HfSSe (space group P3m1) (P3m1 order with 50% unlike pairs) was studied in PBE+D3(BJ), where its volume equals 22.9 Å³/atom.